First-principles data

intermetallic Pd4Ni in R-3m, No. 166, nonmagnetic calculation; LDA; mean density of states in a window of roughly ±0.4 eV centred on E_F: 1.976 states/eV per atom
intermetallic Ru4CoIr7 in C2, No. 5; r²SCAN+rVV10+SOC; mean density of states in a window of roughly ±0.4 eV centred on E_F: 0.946 states/eV per atom
tantalum vanadium cobalt silicide TaV3Co4Si4 in Pm, No. 6; WC; mean density of states in a window of roughly ±0.4 eV centred on E_F: 0.690 states/eV per atom
tungsten tin sulfide WSnS4 in Pmmn, No. 59; r²SCAN+D3(BJ); mean density of states in a window of roughly ±0.4 eV centred on E_F: 0.306 states/eV per atom
ordered Hf0.5Zr0.5CuGa in P-6m2, No. 187, P-6m2 site ordering, fraction of unlike pairs = 75%; rev-vdW-DF2; mean density of states in a window of roughly ±0.4 eV centred on E_F: 0.525 states/eV per atom
lithium gallium manganese selenide Li2GaMnSe4 in P2/m, No. 10, nonmagnetic calculation; LDA; mean density of states in a window of roughly ±0.4 eV centred on E_F: 0.817 states/eV per atom
HfPt6Al in Amm2; OFR2; mean density of states in a window of roughly ±0.4 eV centred on E_F: 0.468 states/eV per atom
niobium tungsten vanadium sulfide Nb2WVS8 in Pmm2, No. 25; rVV10; mean density of states in a window of roughly ±0.4 eV centred on E_F: 0.467 states/eV per atom; maximum spin magnetic moment on a single atom: 1.015 μB
zirconium zinc cadmium carbide Zr4ZnCdC in P-1, No. 2; PBEsol; mean density of states in a window of roughly ±0.4 eV centred on E_F: 0.757 states/eV per atom
uranium rhodium germanide URh2Ge2 in I4/mmm, No. 139, under uniaxial strain of +2.4% in the [100] direction, other dimensions fixed; HSE12s; mean density of states in a window of roughly ±0.4 eV centred on E_F: 0.354 states/eV per atom; maximum spin magnetic moment on a single atom: 2.397 μB
L12 Ni3Ge, 9 GPa; r2SCAN; mean density of states in a window of roughly ±0.4 eV centred on E_F: 0.601 states/eV per atom
intermetallic Hf2TiPd4Bi4 in Pm, No. 6; OFR2; mean density of states in a window of roughly ±0.4 eV centred on E_F: 0.520 states/eV per atom